r2SCAN run on AlB2-type HfB2 (space group P6/mmm), r2SCAN structure finished: ballistic conductance per unit area across the (0001) plane = 0.322 ×10¹⁵ S/m², ballistic conductance per unit area across the (101̄0) plane = 0.348 ×10¹⁵ S/m², ballistic conductance per unit area across the (112̄0) plane = 0.349 ×10¹⁵ S/m², ballistic conductance per unit area across the (101̄1) plane = 0.346 ×10¹⁵ S/m²
transition-state theory on r2SCAN+rVV10 run on W(110) with a (2×1) array of threefold-coordinated O adatoms at a coverage of 0.5 ML, reaction Hf(NEtMe)4 → C12H31HfN4* + H* (by C-H scission, on the surface's metal atoms; Hf(NEtMe)4 = tetrakis(ethylmethylamido)hafnium), 1.13 nm² slab cell, gas phase at 10 Pa (remark: this method missed its lab check on sticking probabilities; crowded by its periodic images; with estimated vibrations) finished: Arrhenius Ea of the reaction from the adsorbed state at 250 °C = 0.40 eV, log10(ν / s⁻¹) of the reaction out of the adsorbed state at 250 °C = 12.8, log10(k/s⁻¹) from the adsorbed state at 250 °C = 9.0, log10(k_rev/s⁻¹) at 250 °C = 4.9, log10 of the reactive sticking probability at 250 °C = 0.0